With PBE, we obtain for IrPS (P213, #198) a crystal density of 9.20 g cm⁻³, an energy relative to competing phases of 12 meV per atom and an E_coh of 5.37 eV/atom. As measured, IrPS (pyrite type) has a density of 9.4 g/cm³ (298 K, X-ray density).
With r2SCAN, we obtain for the vanadium boride V3B2 (P4/mbm, #127) a crystal density of 5.93 g cm⁻³, an energy relative to competing phases of -61 meV per atom, an E_coh of 6.08 eV/atom and a total density of states (TDOS) at EF of 0.31 per eV per atom. When V3B2 (P4/mbm) is measured, the density is 5.6 g/cm³ (U3Si2 type).
With r²SCAN+rVV10, we obtain for CuTeCl (Pm, #6) a crystal density of 5.16 g cm⁻³ and an E_coh of 3.05 eV/atom.
Calculations on Na5LiSb2 (P4/nmm) with r²SCAN+rVV10 yield a crystal density of 3.14 g cm⁻³, an energy relative to competing phases of 19 meV per atom and an E_coh of 2.18 eV/atom.
Calculations on the lithium vanadium technetium oxide LiVTc2O6 (R3, #146) with r²SCAN+U yield a crystal density of 5.62 g cm⁻³ and an energy relative to competing phases of 26 meV per atom.
With r²SCAN+rVV10, we obtain for the potassium gallium ruthenium oxide KGaRu2O6 (C2/m, #12) a crystal density of 4.67 g cm⁻³, an E_coh of 4.92 eV/atom and a total density of states (TDOS) at EF of 0.16 per eV per atom.
Calculations on the thallium gold iodide TlAuI2 (I4/mcm, #140) with r²SCAN+rVV10 yield a crystal density of 7.50 g cm⁻³ and an E_coh of 2.62 eV/atom.
With r²SCAN+rVV10, we obtain for the cesium protactinium selenide CsPaSe3 (Cmcm, #63) a crystal density of 5.98 g cm⁻³, an energy relative to competing phases of 20 meV per atom and an E_coh of 4.77 eV/atom.